Calculated properties

Sn3Th5 (P63/mcm) by DFT (r2SCAN) -> charge-current spin polarization P_j (majority spin positive) 0.0 %, smallest principal value of the plasma frequency tensor 2.33 eV, maximum directional plasma frequency ω_p,max 3.27 eV, electron mean free path–resistivity product λρ_0 28.6 10⁻¹⁶ Ω m², best-axis ρλ product 20.7 10⁻¹⁶ Ω m², ρλ along the worst axis 35.4 10⁻¹⁶ Ω m²
RuTcY2Si2 (Pmn21) by DFT (r2SCAN) -> charge-current spin polarization P_j (majority spin positive) 0.0 %, smallest principal value of the plasma frequency tensor 1.74 eV, maximum directional plasma frequency ω_p,max 3.25 eV, electron mean free path–resistivity product λρ_0 16.3 10⁻¹⁶ Ω m², best-axis ρλ product 12.3 10⁻¹⁶ Ω m², ρλ along the worst axis 33.2 10⁻¹⁶ Ω m²
Be2CuNi (Fm-3m) by DFT (r2SCAN) -> charge-current spin polarization P_j (majority spin positive) 0.0 %, smallest principal value of the plasma frequency tensor 8.55 eV, maximum directional plasma frequency ω_p,max 8.55 eV, average ρλ product 5.8 10⁻¹⁶ Ω m², best-axis ρλ product 5.8 10⁻¹⁶ Ω m², ρλ along the worst axis 5.8 10⁻¹⁶ Ω m²
Ta2NSe2 (P-3m1) by DFT (r2SCAN) -> charge-current spin polarization P_j (majority spin positive) 0.0 %, smallest principal value of the plasma frequency tensor 0.76 eV, maximum directional plasma frequency ω_p,max 4.74 eV, electron mean free path–resistivity product λρ_0 19.5 10⁻¹⁶ Ω m², best-axis ρλ product 13.2 10⁻¹⁶ Ω m², ρλ along the worst axis 443.5 10⁻¹⁶ Ω m²
Hg2Y (P6/mmm) by r2SCAN+rVV10 -> charge-current spin polarization P_j (majority spin positive) 13 %, Fermi velocity (RMS average) 7.05 10⁵ m/s, smallest principal value of the plasma frequency tensor 4.53 eV, electron mean free path–resistivity product λρ_0 13.1 10⁻¹⁶ Ω m², best-axis ρλ product 8.4 10⁻¹⁶ Ω m², ρλ along the worst axis 18.3 10⁻¹⁶ Ω m²
Cu2LaSrO6 (Fm-3m) by DFT (r2SCAN) -> charge-current spin polarization P_j (majority spin positive) 0.0 %, smallest principal value of the plasma frequency tensor 4.60 eV, maximum directional plasma frequency ω_p,max 4.60 eV, electron mean free path–resistivity product λρ_0 16.1 10⁻¹⁶ Ω m², best-axis ρλ product 16.1 10⁻¹⁶ Ω m², ρλ along the worst axis 16.1 10⁻¹⁶ Ω m²
MoZrP (P-62m) by DFT (PBE) -> charge-current spin polarization P_j (majority spin positive) 0.0 %
Cu2La2Br (P-6m2) by r2SCAN+rVV10 -> charge-current spin polarization P_j (majority spin positive) 0.0 %
Au3K2 (Immm) by DFT (r2SCAN) -> charge-current spin polarization P_j (majority spin positive) 0.0 %, smallest principal value of the plasma frequency tensor 2.45 eV, maximum directional plasma frequency ω_p,max 5.00 eV, electron mean free path–resistivity product λρ_0 27.5 10⁻¹⁶ Ω m², best-axis ρλ product 21.2 10⁻¹⁶ Ω m², ρλ along the worst axis 59.9 10⁻¹⁶ Ω m²
BeCuNi2 (Fm-3m) by DFT (r2SCAN) -> charge-current spin polarization P_j (majority spin positive) 0.0 %, smallest principal value of the plasma frequency tensor 5.26 eV, maximum directional plasma frequency ω_p,max 5.26 eV, average ρλ product 12.1 10⁻¹⁶ Ω m², best-axis ρλ product 12.1 10⁻¹⁶ Ω m², ρλ along the worst axis 12.1 10⁻¹⁶ Ω m²
Ir2Lu3Si3 (Cmcm) by r2SCAN+rVV10 -> charge-current spin polarization P_j (majority spin positive) 0.0 %, Fermi velocity (RMS average) 2.94 10⁵ m/s, smallest principal value of the plasma frequency tensor 1.64 eV, electron mean free path–resistivity product λρ_0 30.2 10⁻¹⁶ Ω m², best-axis ρλ product 20.3 10⁻¹⁶ Ω m², ρλ along the worst axis 49.1 10⁻¹⁶ Ω m²
Ru3YSi2 (P6/mmm) by DFT (r2SCAN) -> charge-current spin polarization P_j (majority spin positive) 3 %, smallest principal value of the plasma frequency tensor 3.00 eV, maximum directional plasma frequency ω_p,max 8.45 eV, electron mean free path–resistivity product λρ_0 10.4 10⁻¹⁶ Ω m², best-axis ρλ product 5.0 10⁻¹⁶ Ω m², ρλ along the worst axis 23.0 10⁻¹⁶ Ω m²
Ru3Sc3GeAs2 (P-62m) by DFT (r2SCAN) -> charge-current spin polarization P_j (majority spin positive) 0.0 %
TaZrTe6 (Pm) by r2SCAN+rVV10 -> charge-current spin polarization P_j (majority spin positive) 0.0 %, Fermi velocity (RMS average) 8.81 10⁵ m/s, smallest principal value of the plasma frequency tensor 1.03 eV, electron mean free path–resistivity product λρ_0 29.1 10⁻¹⁶ Ω m², best-axis ρλ product 12.8 10⁻¹⁶ Ω m², ρλ along the worst axis 177.9 10⁻¹⁶ Ω m²
NdIrPt2Be2 (Pmma) by r2SCAN+rVV10 -> charge-current spin polarization P_j (majority spin positive) 0.0 %, Fermi velocity (RMS average) 6.87 10⁵ m/s, smallest principal value of the plasma frequency tensor 3.52 eV, electron mean free path–resistivity product λρ_0 13.3 10⁻¹⁶ Ω m², best-axis ρλ product 7.4 10⁻¹⁶ Ω m², ρλ along the worst axis 23.3 10⁻¹⁶ Ω m²
La6Ge3I5 (C2/m) by r2SCAN+rVV10 -> charge-current spin polarization P_j (majority spin positive) 0.0 %, Fermi velocity (RMS average) 4.14 10⁵ m/s, smallest principal value of the plasma frequency tensor 0.69 eV, electron mean free path–resistivity product λρ_0 74.2 10⁻¹⁶ Ω m², best-axis ρλ product 43.6 10⁻¹⁶ Ω m², ρλ along the worst axis 415.2 10⁻¹⁶ Ω m²
MoNbB4 (Immm) by DFT (r2SCAN) -> charge-current spin polarization P_j (majority spin positive) 0.0 %, smallest principal value of the plasma frequency tensor 5.94 eV, maximum directional plasma frequency ω_p,max 7.18 eV, electron mean free path–resistivity product λρ_0 7.6 10⁻¹⁶ Ω m², best-axis ρλ product 6.6 10⁻¹⁶ Ω m², ρλ along the worst axis 8.9 10⁻¹⁶ Ω m²
NbRh2B2 (Imm2) by DFT (r2SCAN) -> charge-current spin polarization P_j (majority spin positive) 0.0 %, smallest principal value of the plasma frequency tensor 2.77 eV, maximum directional plasma frequency ω_p,max 4.48 eV, electron mean free path–resistivity product λρ_0 16.7 10⁻¹⁶ Ω m², best-axis ρλ product 10.9 10⁻¹⁶ Ω m², ρλ along the worst axis 24.0 10⁻¹⁶ Ω m²
IrLuB2 (Pnma) by DFT (r2SCAN) -> charge-current spin polarization P_j (majority spin positive) 0.0 %, smallest principal value of the plasma frequency tensor 1.35 eV, maximum directional plasma frequency ω_p,max 2.15 eV, electron mean free path–resistivity product λρ_0 60.5 10⁻¹⁶ Ω m², best-axis ρλ product 41.2 10⁻¹⁶ Ω m², ρλ along the worst axis 91.1 10⁻¹⁶ Ω m²
Ti5C3O2 (R-3m) by r2SCAN+rVV10 -> charge-current spin polarization P_j (majority spin positive) 0.0 %, Fermi velocity (RMS average) 4.95 10⁵ m/s, smallest principal value of the plasma frequency tensor 2.26 eV, electron mean free path–resistivity product λρ_0 12.5 10⁻¹⁶ Ω m², best-axis ρλ product 9.3 10⁻¹⁶ Ω m², ρλ along the worst axis 40.0 10⁻¹⁶ Ω m²
YScSe4 (P4mm) by DFT (r2SCAN) -> charge-current spin polarization P_j (majority spin positive) 0.0 %, smallest principal value of the plasma frequency tensor 0.27 eV, maximum directional plasma frequency ω_p,max 6.59 eV, electron mean free path–resistivity product λρ_0 22.6 10⁻¹⁶ Ω m², best-axis ρλ product 15.1 10⁻¹⁶ Ω m², Fermi velocity (RMS average) 13.03 10⁵ m/s
AlTi4N5 (P4/nmm) by DFT (r2SCAN) -> charge-current spin polarization P_j (majority spin positive) 0.0 %, smallest principal value of the plasma frequency tensor 0.81 eV, maximum directional plasma frequency ω_p,max 6.98 eV, electron mean free path–resistivity product λρ_0 9.9 10⁻¹⁶ Ω m², best-axis ρλ product 6.7 10⁻¹⁶ Ω m², ρλ along the worst axis 200.4 10⁻¹⁶ Ω m²
Hf3NaN4 (R-3m) by DFT (r2SCAN) -> charge-current spin polarization P_j (majority spin positive) 0.0 %
Al2Th2C3 (Pnnm) by DFT (r2SCAN) -> charge-current spin polarization P_j (majority spin positive) 0.0 %, smallest principal value of the plasma frequency tensor 0.29 eV, maximum directional plasma frequency ω_p,max 0.63 eV, electron mean free path–resistivity product λρ_0 393.0 10⁻¹⁶ Ω m², best-axis ρλ product 252.9 10⁻¹⁶ Ω m², ρλ along the worst axis 885.0 10⁻¹⁶ Ω m²